Calculated properties

1. Zr6Zn23 (#225): r²SCAN 4d-projected electron count per Zr site in the occupied bands 3.6, occupied Zr 4d band centre relative to EF -1.76 eV, 3d-projected electron count per Zn site in the occupied bands 10, occupied Zn 3d band centre relative to EF -7.85 eV
2. Hf2ZnIn (P4/mmm): r²SCAN total DOS at the Fermi energy calculated with SOC 0.78 per eV per atom
3. Sr4CaYCu4Ga2O14 (#5): r²SCAN stiffness coefficient c11 187 GPa, stiffness coefficient c12 75.3 GPa, stiffness coefficient c13 81.4 GPa, stiffness coefficient c22 254 GPa, stiffness coefficient c23 83.3 GPa, stiffness coefficient c33 223 GPa
4. Ba2Mg3Ga2 (#12): r²SCAN stiffness coefficient c46 10.7 GPa